Crystal  Case  Method  Remark  Result
Sn3Se5S  sheet, -1% biaxial strain in its plane  GGA-PBE  doubtful  ionisation energy 6.1 eV
calcite-type magnesium carbonate  +3.6% uniaxial strain along [11-20]  GGA-PBE  -  calculated direct gap E_g,dir 5.585 eV